Task: estimate the HSE06 on r2SCAN geometries result for an In atom (bonded to 5 O; to 6 O without the defect; 2.15 Å from the defect) at an O vacancy (charge 0; the missing O was bonded to 1 In, 1 Ga and 2 Zn; nearest metals Ga at 1.5 Å, Zn at 1.5 Å, In at 2.2 Å, Zn at 2.5 Å and Zn at 3.6 Å) in amorphous InGaZnO4 cooled from the melt at 3 K/ps (remark: such values missed their lab check, which had only other elements; a learned potential made the glass).
Answer: quadrupole coupling C_Q of ¹¹⁵In 131 MHz